{"formula": "unsupported 6-cation-layer Hf0.5Zr0.5O2 (101) slab cleaved from the tetragonal P42/nmc phase", "case": "1×2 periodicity, adsorbate-free, plane-by-plane Hf/Zr alternation, hkl relative to a 3.6 × 3.6 × 5.2 Å cell", "xc": "r2SCAN on r2SCAN+rVV10 geometries", "remark": "not checked against measurements; it may have no barrier to the lower form; only metastable", "specific surface energy (mean of both faces) [J/m²]": 1.25, "energy measured from that of the bulk P21/c monoclinic structure [meV per cation]": 407.2, "absolute difference in E_vac between the top and bottom surfaces [eV]": 0.04}